Calculated properties

| Compound | Symmetry | System | Theory | Remark | Result |
|---|---|---|---|---|---|
| copper (110) (clean starting surface, added chlorine coverage 16.7 nm⁻²) | - | recoil ejection of Cl from the surface, kick along the outward normal to the Cl atom, which has 2 Cl-Cu bonds to the surface and lies 2.61 Å below the highest atom, 0.72 nm² cell at 0 K | r²SCAN+rVV10 on r²SCAN geometries | the same calculation in r2SCAN missed its lab check on differences between elements' cohesive energies | energy required to fully detach neutral Cl without re-optimisation of any atomic positions 4.66 eV |
| trimolybdenum silicide | Pm-3n | Hf diffusing by the vacancy mechanism, on Mo's site, paired with a vacancy of Mo | r²SCAN | not checked against measurements | vacancy–solute binding energy, positive for attraction 0.53 eV |